DFT results

Crystal; Symmetry; System; Method; Remark; Result
rhombohedral CrMo₃Ru₂; #166; +2.4% (11-20) biaxial strain, out-of-plane dimension fixed; HISS; doubtful; density of states within about 0.2 eV of the Fermi level 0.537 states/eV per atom
NiCuAg3; Cm; -; OFR2; -; density of states within about 0.2 eV of the Fermi level 0.432 states/eV per atom
tetragonal FeCo₄Ga₃; #123; -; HSE06; -; "density of states within about 0.2 eV of the Fermi level 0.373 states/eV per atom; spin polarisation near the Fermi level -38.86 %; largest spin moment on one atom 3.295 μB"
tetragonal Ba₂MnZn₂As₂O₂; #139; -0.5% (001) biaxial strain; HSE06; -; "density of states within about 0.2 eV of the Fermi level 0.032 states/eV per atom; spin polarisation near the Fermi level 52.82 %; largest spin moment on one atom 4.296 μB; energy relative to the unstrained cell 0.521 meV/atom; mean in-plane stress, positive in tension -0.868 GPa"
monoclinic Pt₂Ag₅; #12; -; WC; -; density of states within about 0.2 eV of the Fermi level 0.339 states/eV per atom
cubic Sc₆Ga₂N; #225; +0.5% (001) biaxial strain; r²SCAN; -; "density of states within about 0.2 eV of the Fermi level 0.922 states/eV per atom; energy relative to the unstrained cell 0.434 meV/atom; mean in-plane stress, positive in tension 0.715 GPa"
cubic ZnCd₂; #225; cell parameters taken from ZnSn₂; optB88-vdW; doubtful; "density of states within about 0.2 eV of the Fermi level 0.427 states/eV per atom; mean Fermi velocity 10.97 10⁵ m/s"
tetragonal Hf₂W; #139; -; HSE06; -; "density of states within about 0.2 eV of the Fermi level 0.962 states/eV per atom; mean Fermi velocity 3.869 10⁵ m/s"
orthorhombic ordered Mg₀.₅Zn₀.₅Pd; #65; -; r2SCAN+SOC; -; "density of states within about 0.2 eV of the Fermi level 0.274 states/eV per atom; mean Fermi velocity 8.573 10⁵ m/s"
hexagonal Ta₂Zr₂VN₅; #187; cell parameters taken from Ta₂Nb₂VN₅; HISS; -; density of states within about 0.2 eV of the Fermi level 0.280 states/eV per atom
Au2SiSb; R3m; -; PBEsol; -; "density of states within about 0.2 eV of the Fermi level 0.451 states/eV per atom; mean Fermi velocity 8.565 10⁵ m/s; shear modulus (Hill average) 13.26 GPa; Young's modulus (Hill average) 38.14 GPa; elastic constant C11 111.5 GPa; elastic constant C12 93.28 GPa"
rhombohedral Zr₂W₃Al; #166; -; PBEsol; -; "density of states within about 0.2 eV of the Fermi level 0.929 states/eV per atom; shear modulus (Hill average) 76.46 GPa; Young's modulus (Hill average) 202.5 GPa; elastic constant C11 321.4 GPa; elastic constant C12 173.3 GPa; elastic constant C13 108.8 GPa"
LaSc5Al4; P4/mmm; -; WC; -; density of states within about 0.2 eV of the Fermi level 0.589 states/eV per atom
orthorhombic Ta₄C₃Si; #25; -; r²SCAN; -; density of states within about 0.2 eV of the Fermi level 0.278 states/eV per atom
hexagonal Mo₄GeC₂Sb; #187; -; OFR2; -; density of states within about 0.2 eV of the Fermi level 0.555 states/eV per atom
Pt2CuAl; P4/mmm; -; HSE06; -; "density of states within about 0.2 eV of the Fermi level 0.158 states/eV per atom; mean Fermi velocity 7.801 10⁵ m/s"
hexagonal Rh₄CuAl₅; #187; cell parameters taken from Ag₄CuAl₅; r2SCAN+SOC; -; density of states within about 0.2 eV of the Fermi level 0.629 states/eV per atom
orthorhombic WNb₂VC₄; #25; -; r2SCAN-L; -; density of states within about 0.2 eV of the Fermi level 0.778 states/eV per atom
rhombohedral ZrHgTe₂; #166; -; PBEsol; -; "density of states within about 0.2 eV of the Fermi level 0.289 states/eV per atom; mean Fermi velocity 5.530 10⁵ m/s; shear modulus (Hill average) 16.89 GPa; Young's modulus (Hill average) 42.27 GPa; elastic constant C11 66.33 GPa; elastic constant C12 14.86 GPa"
Y2C electride; R-3m; -; HSE06; -; "density of states within about 0.2 eV of the Fermi level 0.463 states/eV per atom; mean Fermi velocity 3.971 10⁵ m/s"
tetragonal Pd₅Zn₂Cu; #139; -; r²SCAN; doubtful; density of states within about 0.2 eV of the Fermi level 0.308 states/eV per atom
hexagonal MoN; #194; [0001] axis strained uniaxially by +1%; rev-vdW-DF2; -; "density of states within about 0.2 eV of the Fermi level 0.388 states/eV per atom; energy relative to the unstrained cell 1.909 meV/atom; uniaxial stress, positive in tension 6.413 GPa"
cubic Zr₈CN; #225; -; r²SCAN; -; density of states within about 0.2 eV of the Fermi level 0.958 states/eV per atom
rhombohedral SnReS₄; #160; -; rVV10; -; density of states within about 0.2 eV of the Fermi level 0.408 states/eV per atom
orthorhombic TaW₃; #71; -1% (001) biaxial strain; mBEEF; -; "density of states within about 0.2 eV of the Fermi level 0.359 states/eV per atom; mean Fermi velocity 8.358 10⁵ m/s; energy relative to the unstrained cell 5.249 meV/atom; mean in-plane stress, positive in tension -5.201 GPa"
orthorhombic Sr₂YScAg₄Zn₂; #21; -; OFR2; -; density of states within about 0.2 eV of the Fermi level 0.874 states/eV per atom
tetragonal PdCu; #123; cell parameters taken from AuCu; PBEsol; -; "density of states within about 0.2 eV of the Fermi level 0.699 states/eV per atom; mean Fermi velocity 4.562 10⁵ m/s"
cubic W₃Cr; #225; -; HSE06; -; "density of states within about 0.2 eV of the Fermi level 0.389 states/eV per atom; shear modulus (Hill average) 161.5 GPa; Young's modulus (Hill average) 412.9 GPa; elastic constant C11 572.4 GPa; elastic constant C12 179.8 GPa; elastic constant C44 141.7 GPa"
trigonal LaScNi₂Sn₂; #164; at 3 GPa; r2SCAN+SOC; -; density of states within about 0.2 eV of the Fermi level 0.410 states/eV per atom
orthorhombic Ca₂Pd₂Cd; #71; -; PBEsol; -; "density of states within about 0.2 eV of the Fermi level 0.407 states/eV per atom; Drude plasma energy (mean over directions) 5.104 eV; resistivity times mean free path, ρλ (mean over directions) 13.83 10⁻¹⁶ Ω m²"
orthorhombic Cu₂GeSe₃; #44; cell parameters taken from Cu₂GeS₃; PBEsol; -; density of states within about 0.2 eV of the Fermi level 0.095 states/eV per atom
orthorhombic W₂IrCuAl₂; #22; -; PBEsol; -; "density of states within about 0.2 eV of the Fermi level 0.390 states/eV per atom; shear modulus (Hill average) 69.82 GPa; Young's modulus (Hill average) 189.8 GPa; Drude plasma energy (mean over directions) 3.787 eV; resistivity times mean free path, ρλ (mean over directions) 16.70 10⁻¹⁶ Ω m²; Poisson's ratio (Hill average) 0.359"